Simulation summary

Ag4Ba2InSn3 (space group C222), point defect Al_Sn (5-fold site), 1 out of 9; HSE; DOS near E_F (about ±0.4 eV): 0.440 states/eV per atom